DFT results

According to transition-state theory on HSE06-D3(BJ)//r²SCAN+rVV10, the reaction Mo(CO)5* + H2 → Mo(CO)4(H2)* + CO on amorphous SiO2 with 4.1 OH groups per square nanometer and the Mo(CO)5 adsorbate left when Mo(CO)6 reacts and CO leaves (1.45 nm² cell, gas at 10 Pa) (remark: not checked against measurements; a higher saddle may lie on the way; an unconfirmed saddle; from a constrained structure, not a true saddle; one patch of a glass that a learned potential made; the slab has a lower form) has a log10(k/s⁻¹) from the adsorbed state at 250 °C of -0.6.
According to r2SCAN, the I–vacancy complex in W (Im-3m) (I next to 14 W) (remark: rough, from a coarse k-mesh) has a relaxation volume ΔV_rel of 4.4 Å3.